First-principles data

Cobalt at the carbon position in zinc-blende SiC (defect charge +2, 1 unpaired spin, Co shifted off its lattice site, akin to an interstitial-vacancy complex) was studied in r²SCAN, where its interatomic distance from Co to each of its 2 nearest C among the neighbours of Co and of its original site equals 2.11 Å, its shortest Co–Si distance among the neighbors of Co and of its initial site equals 2.14 Å, its Co–Si distance for the 2nd to 3rd nearest Si atoms among the neighbors of Co and of its initial site equals 2.14 Å, its d(Co–C) for the 3rd closest C neighboring Co or its starting site equals 2.15 Å and its Co–Si distance (4th nearest Si among the neighbors of Co and of its original site) equals 3.34 Å.